compound  system  functional  remark  reacting H-C distance at the transition state [Å]  reacting Ru-O distance at the transition state [Å]  reacting O-H distance at the transition state [Å]  reacting Ru-C distance at the transition state [Å]
amorphous SiO2 with 4.1 OH/nm²  reaction O-H* + Ru(tmm)(CO)3 → O-Ru(CO)3(tmm·H)* (Ru(tmm)(CO)3 = tricarbonyl(trimethylenemethane)ruthenium) at a full inhibitor layer of butyltrihydroxysilane (bound by Si(nBu)(OH)3 + H* → SiC4H11O2* + H2O; 2.8 per nm²), less one molecule per cell,, A = 1.45 nm² per cell  r2SCAN+rVV10  one patch of a glass that a learned potential made; the slab has a lower form  1.27  3.25  1.53  2.39